[a collision-limit estimate on CCSD(T)//PBE0-D3(BJ)] gas-phase reaction W(CO)5(thf) → W(CO)4(thf) + CO, thf: tetrahydrofuran (remark: not checked against measurements): log10 of the upper-bound first-order rate constant (s⁻¹) in the high-pressure limit at 200 °C = 1.6, log10 of the upper-bound first-order rate constant (s⁻¹) in the high-pressure limit at 300 °C = 4.4, log10 of the upper-bound first-order rate constant (s⁻¹) in the high-pressure limit at 400 °C = 6.4
[a collision-limit estimate on ωB97M-V//PBE0-D3(BJ)] gas-phase reaction VCl3I → VCl3 + I (remark: not checked against measurements; unsure, as CCSD(T) disagrees): log10 of the upper-bound first-order rate constant (s⁻¹) in the high-pressure limit at 200 °C = 2.9, log10 of the upper-bound first-order rate constant (s⁻¹) in the high-pressure limit at 300 °C = 5.3, log10 of the upper-bound first-order rate constant (s⁻¹) in the high-pressure limit at 400 °C = 6.9